r2SCAN+rVV10 predicts that tetragonal zirconium silicon selenide (001) grown on cubic copper(100), fit 2 has a work of separation (WoS) of 1.25 J/m2, a shortest interatomic distance across the interface of 2.38 Å and a V<sub>CPD</sub> of 0.279 eV.
r2SCAN+rVV10 gives tetragonal tin(110) grown on cubic vanadium nitride (100) a work of separation (WoS) of 0.952 J/m2, a shortest interatomic distance across the interface of 2.62 Å and a V<sub>CPD</sub> of 0.811 eV.
r2SCAN+rVV10 predicts that orthorhombic thallium fluoride (100) grown on cubic aluminum phosphide (110) has a work of separation (WoS) of 0.252 J/m2, a shortest interatomic distance across the interface of 3.31 Å and an interfacial dipole shift of -0.255 eV.
r2SCAN+rVV10 gives tetragonal copper dialuminide (101) grown on orthorhombic copper antimony disulfide (001) (remark: this method failed a lab check: work of separation) a work of separation (WoS) of 1.23 J/m2.